Calculated properties

| Compound | Space group | Method | Result |
|---|---|---|---|
| Au6In2Si | R-3m | r2SCAN meta-GGA | elastic constant (C11) 143 GPa; elastic constant (C12) 97.8 GPa; elastic constant (C13) 90.1 GPa; elastic constant (C33) 144 GPa; elastic constant (C44) 21.6 GPa; elastic constant (C14) 3.8 GPa |
| monoclinic (NH<sub>4</sub>)<sub>2</sub>Mn<sub>3</sub>(P<sub>2</sub>O<sub>7</sub>)<sub>2</sub>·2H<sub>2</sub>O | P2<sub>1</sub>/c, no. 14 | r2SCAN+U+rVV10 | elastic constant (C46) -7.2 GPa |
| orthorhombic Pt<sub>2</sub>La<sub>3</sub>Ge<sub>3</sub> | Cmcm, no. 63 | r2SCAN meta-GGA | elastic constant (C11) 162 GPa; elastic constant (C12) 60.6 GPa; elastic constant (C13) 63.8 GPa; elastic constant (C22) 129 GPa; elastic constant (C23) 47.8 GPa; elastic constant (C33) 125 GPa |
| tetragonal Ni<sub>3</sub>FeCa<sub>2</sub>As<sub>4</sub> | P-4m2, no. 115 | r2SCAN meta-GGA | elastic constant (C11) 156 GPa; elastic constant (C12) 64.2 GPa; elastic constant (C13) 80.8 GPa; elastic constant (C33) 155 GPa; elastic constant (C44) 50.1 GPa; elastic constant (C66) 34.9 GPa |
| Fe7Co | Immm | r2SCAN meta-GGA | elastic constant (C11) 249 GPa; elastic constant (C12) 146 GPa; elastic constant (C13) 154 GPa; elastic constant (C22) 295 GPa; elastic constant (C23) 93.6 GPa; elastic constant (C33) 295 GPa |
| tetragonal Cu<sub>4</sub>RhSc<sub>5</sub> | P4/mmm, no. 123 | r2SCAN meta-GGA | elastic constant (C11) 151 GPa; elastic constant (C12) 82.1 GPa; elastic constant (C13) 78.1 GPa; elastic constant (C33) 155 GPa; elastic constant (C44) 49.5 GPa; elastic constant (C66) 52.5 GPa |
| tetragonal Ir<sub>2</sub>RuMg | P4/mmm, no. 123 | r2SCAN meta-GGA | elastic constant (C11) 498 GPa; elastic constant (C12) 60.2 GPa; elastic constant (C13) 153 GPa; elastic constant (C33) 312 GPa; elastic constant (C44) 130 GPa; elastic constant (C66) 129 GPa |
| triclinic nickel metavanadate | - | r2SCAN+U | elastic constant (C45) -14.0 GPa; elastic constant (C46) 7.0 GPa; elastic constant (C56) -3.8 GPa |
| Sm2SCl4 | C2/c | r2SCAN meta-GGA | elastic constant (C46) 5.6 GPa |
| hexagonal PbSe (lead selenide) | P6<sub>3</sub>mc, no. 186 | r2SCAN+rVV10 | elastic constant (C11) 61.9 GPa; elastic constant (C12) 30.8 GPa; elastic constant (C13) 23.4 GPa; elastic constant (C33) 45.5 GPa; elastic constant (C44) 30.4 GPa |
| Ba2GaBiP | P21/m | r2SCAN+rVV10 | elastic constant (C11) 47.3 GPa; elastic constant (C12) 12.4 GPa; elastic constant (C13) 20.3 GPa; elastic constant (C22) 36.2 GPa; elastic constant (C23) 26.2 GPa; elastic constant (C33) 55.4 GPa |
| La2Fe2Si2B | C2/m | r2SCAN meta-GGA | elastic constant (C44) 52.3 GPa; elastic constant (C55) 34.8 GPa; elastic constant (C66) 45.0 GPa; elastic constant (C15) -3.9 GPa; elastic constant (C25) 0.8 GPa; elastic constant (C35) -31.1 GPa |
| monoclinic GaCa<sub>2</sub>GeN | P2<sub>1</sub>/m, no. 11 | r2SCAN meta-GGA | elastic constant (C11) 131 GPa; elastic constant (C12) 35.5 GPa; elastic constant (C13) 35.1 GPa; elastic constant (C22) 167 GPa; elastic constant (C23) 19.0 GPa; elastic constant (C33) 97.1 GPa |
| cubic Sc<sub>3</sub>GeN | Pm-3m, no. 221 | r2SCAN meta-GGA | elastic constant (C11) 257 GPa; elastic constant (C12) 55.3 GPa; elastic constant (C44) 79.2 GPa |
| Sr2In5Sn | I4mm | r2SCAN meta-GGA | elastic constant (C11) 79.1 GPa; elastic constant (C12) 15.6 GPa; elastic constant (C13) 21.1 GPa; elastic constant (C33) 34.8 GPa; elastic constant (C44) 18.5 GPa; elastic constant (C66) 28.0 GPa |
| orthorhombic GaZnCu<sub>2</sub>Y | Imm2, no. 44 | r2SCAN meta-GGA | elastic constant (C11) 129 GPa; elastic constant (C12) 84.4 GPa; elastic constant (C13) 80.0 GPa; elastic constant (C22) 102 GPa; elastic constant (C23) 108 GPa; elastic constant (C33) 121 GPa |